Q: What does PBEsol give for a (11-20) slab of Ca1 Hg1 I2 (space group #166) (15.4 Å film) (remark: doubtful: this method may have relaxed the cell to another structure than the given one)?
A: The surface energy γ is 0.2 J m⁻².

Task: estimate the MEAM (force field) result for a (100) slab of Co1 Fe1 Mn2 (space group #139) (3.4 Å film).
Answer: surface energy γ 1.8 J m⁻²

Task: estimate the PBEsol result for a (11-20) slab of Bi1 P1 Sc2 (space group #194) (3.8 Å film).
Answer: surface energy γ 1.0 J m⁻²

Task: estimate the rev-vdW-DF2 result for a (001) slab of As1 Au1 Te1 (space group #2) (12.1 Å film) (remark: doubtful: it includes the strain energy of another functional's geometry).
Answer: surface energy γ 0.4 J m⁻²

Q: What does MACE-MPA-0 (machine-learned potential) give for a (010) slab of Ge1 Nb1 Ni1 (space group #62) (7.5 Å film)?
A: The surface energy γ is 2.2 J m⁻².

Task: estimate the HSE06 result for the (11-20) surface of TaCu2 (space group P6/mmm) (4.2 Å film) (remark: doubtful: it includes the strain energy of another functional's geometry).
Answer: surface energy γ 2.1 J m⁻²

Task: estimate the HSE06 result for a (010) slab of As1 Li2 Na1 O4 (space group #31) (10.4 Å film).
Answer: surface energy γ 0.4 J m⁻²

Q: What does r²SCAN give for a (100) slab of Ag1 Sn1 (space group #87) (10.6 Å film)?
A: The surface energy γ is 0.6 J m⁻².

Task: estimate the PET-OMAD-S (machine-learned potential) result for a (100) slab of Au2 Ba1 Mg5 (space group #71) (10.8 Å film).
Answer: surface energy γ 0.7 J m⁻²

Task: estimate the optPBE-vdW result for the (001) surface of ScPtAl (space group Pnma) (11.3 Å film) (remark: doubtful: it includes the strain energy of another functional's geometry).
Answer: surface energy γ 1.7 J m⁻²

Task: estimate the HSE06 result for the (10-10) surface of Hf6ZrTi2 (space group P6/mmm) (12.6 Å film) (remark: doubtful: it includes the strain energy of another functional's geometry).
Answer: surface energy γ 2.2 J m⁻²

Q: What does PBEsol give for a (100) slab of Cu1 Ir8 (space group #139) (12.1 Å film)?
A: The surface energy γ is 3.3 J m⁻².